silver tin antimonide (AgSn2Sb) in R3m
functional: BEEF-vdW
calculated energy band gap: 0.00 eV

LiYAuIn intermetallic in F-43m
functional: DFT-HSE06
calculated energy band gap: 0.23 eV

FePt2Pd in P4/mmm
functional: DFT-HSE06
remark: not the ground state
calculated energy band gap: 0.00 eV

BaLaNi2Ru2Ge4 in C222
functional: DFT-HSE06
calculated energy band gap: 0.00 eV

Sn4Se3Te in R-3m, on the lattice of Pb4Se3Te
functional: DFT-PBEsol
calculated energy band gap: 0.00 eV

BeAg2GeTe3Se in P1, (001)-plane biaxial strain: +3%, cell clamped out of plane
functional: DFT-HSE06
calculated energy band gap: 1.22 eV

AuPSeS in P1
functional: DD-r²SCANH
calculated energy band gap: 1.14 eV

sodium tin hydride (Na2SnH6) in Fm-3m
functional: DFT-HSE06
calculated energy band gap: 1.44 eV

magnesium zinc sulfide (Mg4ZnS5) in R3m
functional: r²SCAN+D4
calculated energy band gap: 3.29 eV

GaSiCN in P3m1
functional: rMGGAC
calculated energy band gap: 3.62 eV

PdF3 in R-3c, +3.6% shear strain between [1-100] and [11-20]
functional: DFT-HSE06
calculated energy band gap: 0.00 eV

magnesium hafnium nitride (MgHfN2) in R-3m
functional: DFT-PBEsol
calculated energy band gap: 1.17 eV